First-principles data

formula & symmetry & case & functional & remark & result \\
\hline
monoclinic HfO2 & P21/c & Nb on Hf's site next to interstitial N, in its lowest form at each charge & DFT-r2SCAN & not checked against measurements & relaxation volume in charge state 0 5.4 Å3; dE_f/dε for biaxial strain in the (001) plane, tension positive, q = 0 77 meV/%; ∂E$_{form}$/∂ε for [100] uniaxial loading with free lateral relaxation, tensile strain positive, charge 0 -28 meV/% \\
AlIn$_{3}$As$_{4}$ & P$\bar{4}$3m & gadolinium dopant on an indium site ($\mathrm{Gd_{In}}$), ordered phase of the alloy & r2SCAN+rVV10 & - & nearest-neighbor Gd-As distance (charge state 0) 2.77 Å; Δr(Gd) from the lattice site, q = 0 0.03 Å \\
wurtzite GaN & P63mc & Be on Ga's site next to Mg on Ga's site, charge -1, spin 1/2, about C1 symmetry, nucleus: Ga with 4 N at 1.94 to 1.96 Å, 3.44 Å from the atom with the most spin & DD-PBE0 on HSE06 geometries & the isotropic part lacks core polarization & Fermi contact term for ⁶⁹Ga -17.9 MHz; ⁶⁹Ga anisotropic hyperfine parameter b (A∥ = a + 2b) 0.48 MHz \\
HfZrO4 & Pc & Al on Zr's site next to Sc on Hf's site, polar orthorhombic phase, Hf and Zr in alternate (001) planes, charge -1, spin 1/2, about C1 symmetry, nucleus: Zr with 7 O at 2.01 to 2.41 Å, 2.41 Å from the atom with the most spin & DD-PBE0 on HSE06 geometries & this charge is never the stable one & ⁹¹Zr quadrupole coupling constant C$_{Q}$ -35.4 MHz; Voronoi atomic spin population ρ -0.010 electrons \\
amorphous In-Zn oxide (In:Zn = 1:3) & - & O atom (bonded to 2 In and 2 Zn; 3.20 Å from the defect) at interstitial H (charge -1; as H on metal; nearest metals Zn at 1.6 Å, Zn at 1.9 Å, In at 2.2 Å, Zn at 3.0 Å and Zn at 3.1 Å) & LAK on r2SCAN geometries & such values missed their lab check; a learned potential made the glass; usually not the lowest form at this charge & ¹⁷O quadrupolar coupling constant C_Q 1.56 MHz \\
N diffusion along the coincidence interface of Cu(111) with O-terminated α-quartz SiO2(0001) & - & matched at 4:1 surface cells, rotated by 0°, SiO2 strained by 2.8% and 2.8% & DFT-PBEsol & the same calculation in r2SCAN missed its lab check; an idealized interface & relative energy of substitutional N, referenced to the most stable N state there 0.00 eV \\
TiN & Fm-3m & Sc on Ti's site & DFT-r2SCAN & not checked against measurements & heat of solution of scandium (references: bulk Sc and bulk Ti) -0.37 eV \\
amorphous In-Ga mixed oxide with a molar In-to-Ga ratio of 2:1 & - & In atom (neighbours O at 2.03, 2.04, 2.11, 2.16 and 2.19 Å; nearest metal In at 3.13 Å), melt-quench model no. 4, without defects & HSE06 ΔSCF on r2SCAN geometries & not checked against measurements; a learned potential made the glass & core-electron binding energy shift ΔCEBE of In 3d from the In mean in the defect-free film -0.42 eV \\